When the reaction Ru(tmm)(CO)3 → Ru(tmm)(CO)2* + CO (Ru(tmm)(CO)3 = tricarbonyl(trimethylenemethane)ruthenium) at a full inhibitor layer of (tert-butyl)(dimethylamino)dimethylsilane (bound by SiMe2(tBu)(NMe2) + H* → SiC6H15* + C2H7N; 2.1 per nm²) on a-SiO2 (4.1 OH/nm²) (A = 1.45 nm² per cell) is calculated with r2SCAN+rVV10 (remark: not checked against measurements; one patch of a glass that a learned potential made; the slab has a lower form), the reaction energy (from the separated reactants to the adsorbed products) is 1.56 eV and the reaction energy (from the separated reactants to the separated products) is 1.43 eV.
We ran r2SCAN meta-GGA on an O atom (bonded to 1 In, 1 Ga and 2 Zn; 3.07 Å from the defect) at an O vacancy (charge +2; the missing O was bonded to 1 In, 2 Ga and 1 Zn; nearest metals Ga at 2.3 Å, In at 2.4 Å, Ga at 2.5 Å, Ga at 2.8 Å and Zn at 2.9 Å) in InGaZnO4 in the amorphous state (remark: such values missed their lab check; a learned potential made the glass) and found that its quadrupole coupling C_Q of ¹⁷O is 3.08 MHz and its field-gradient asymmetry η is 0.13.